{"formula": "OH-terminated α-Al2O3(1-102) with terminal and bridging OH densities of 4.1 and 4.1 nm⁻², respectively", "case": "surface Al atom (bonded to 6 O; 1.5 Å below the surface's top heavy atom; one of 5 alike)", "xc": "r²SCAN ΔSCF on r²SCAN+rVV10 geometries", "binding energy offset of the aluminum 2p3/2 photoemission peak from the substrate's own peak [eV]": 0.22, "initial-state term of ΔE_B(Al 2p3/2) relative to the substrate line [eV]": -0.08, "Al 2p3/2 final-state shift vs. the substrate line [eV]": 0.30}
{"formula": "clean NiAl(110)", "case": "surface Al atom (bonded to 2 Ni and Al, and to 2 F and Cl of the adsorbate; 1.5 Å above the adsorbate-free surface's top heavy atom) beside reacted ClF3 (split into Cl (on Al and Ni) and 3 × F (on Al)), coverage 1.08 per nm²", "xc": "RPBE ΔSCF on r²SCAN+rVV10 geometries", "remark": "its lab check passed, but had no case like this; other products may be lower", "binding energy offset of the aluminum 2p3/2 photoemission peak from the substrate's own peak [eV]": 1.14}
{"formula": "bare AlN(10-10)", "case": "Al atom (bonded to 3 C, and to N of the surface) of intact adsorbed AlMe3, coverage 1.08 per nm²", "xc": "r²SCAN ΔSCF on r²SCAN+rVV10 geometries", "remark": "its lab check passed, but had no case like this; at best metastable, as a reacted form is lower", "binding energy offset of the aluminum 2p3/2 photoemission peak from the substrate's own peak [eV]": 0.27, "initial-state term of ΔE_B(Al 2p3/2) relative to the substrate line [eV]": -0.11, "Al 2p3/2 final-state shift vs. the substrate line [eV]": 0.38}
{"formula": "bare RuAl(110)", "case": "surface Al atom (bonded to 6 Ru and 3 Al, and to 2 C and Co of the adsorbate; 0.2 Å below the adsorbate-free surface's top heavy atom) beside intact adsorbed CoCp(CO)2, coverage 1.00 per nm²", "xc": "PBEsol ΔSCF on r²SCAN+rVV10 geometries", "remark": "its lab check passed, but had no case like this", "binding energy offset of the aluminum 2p3/2 photoemission peak from the substrate's own peak [eV]": 0.64}